| Crystal | Space group | Functional | Result |
|---|---|---|---|
| Ca2NF | Fd-3m, No. 227 | the Bethe-Salpeter equation (on r²SCAN's bands) | total oscillator strength of the first bright exciton 1.07 per nm³; height of the lowest singlet exciton above the lowest triplet 13.0 meV; best-polarised oscillator strength of the first bright exciton 1.1 per nm³; binding energy of the lowest singlet exciton by the Bethe-Salpeter equation 0.384 eV; height of the first bright exciton above the lowest singlet 15 meV |
| BaCa2I6 | P-31m, No. 162 | the Bethe-Salpeter equation (on r²SCAN's bands) | total oscillator strength of the first bright exciton 0.23 per nm³; height of the lowest singlet exciton above the lowest triplet 72.1 meV; binding energy of the lowest singlet exciton by the Bethe-Salpeter equation 0.780 eV; height of the first bright exciton above the lowest singlet 198 meV |
| K2SrBe2H8 | R-3m, No. 166 | the Bethe-Salpeter equation (on r²SCAN's bands) | total oscillator strength of the first bright exciton 7.36 per nm³; height of the lowest singlet exciton above the lowest triplet 298.9 meV; best-polarised oscillator strength of the first bright exciton 11.0 per nm³; binding energy of the lowest singlet exciton by the Bethe-Salpeter equation 1.193 eV; height of the first bright exciton above the lowest singlet 0.000 meV |
| NbOCl3 | P-421m, No. 113 | the Bethe-Salpeter equation (on r²SCAN's bands) | total oscillator strength of the first bright exciton 0.50 per nm³; height of the lowest singlet exciton above the lowest triplet 376.4 meV; best-polarised oscillator strength of the first bright exciton 0.8 per nm³; binding energy of the lowest singlet exciton by the Bethe-Salpeter equation 1.765 eV; separation of the first bright exciton from the lowest singlet 413 meV |
| KSb(PO4)2 | R-3 | the Bethe-Salpeter equation (on r²SCAN's bands) | total oscillator strength of the first bright exciton 0.13 per nm³; height of the lowest singlet exciton above the lowest triplet 228.6 meV; best-polarised oscillator strength of the first bright exciton 0.2 per nm³; binding energy of the lowest singlet exciton by the Bethe-Salpeter equation 1.363 eV; height of the first bright exciton above the lowest singlet 202 meV |
| Nb2SbO7F | Cmmm | the Bethe-Salpeter equation (on r²SCAN's bands) | total oscillator strength of the first bright exciton 2.10 per nm³; best-polarised oscillator strength of the first bright exciton 6.3 per nm³; binding energy of the lowest singlet exciton by the Bethe-Salpeter equation 0.266 eV; height of the first bright exciton above the lowest singlet 0.000 meV |
| AgRh(CO3)2 | R-3c, No. 167 | the Bethe-Salpeter equation (on r²SCAN's bands) | total oscillator strength of the first bright exciton 0.72 per nm³; height of the lowest singlet exciton above the lowest triplet 486.4 meV; best-polarised oscillator strength of the first bright exciton 1.1 per nm³; binding energy of the lowest singlet exciton by the Bethe-Salpeter equation 1.467 eV; height of the first bright exciton above the lowest singlet 918 meV; separation of the lowest singlet from the first that isn't dark 918 meV |
| K3VO3S | P21/m, No. 11 | the Bethe-Salpeter equation (on r²SCAN's bands) | total oscillator strength of the first bright exciton 0.71 per nm³; height of the lowest singlet exciton above the lowest triplet 314.2 meV; best-polarised oscillator strength of the first bright exciton 2.1 per nm³; binding energy of the lowest singlet exciton by the Bethe-Salpeter equation 2.295 eV; height of the first bright exciton above the lowest singlet 403 meV |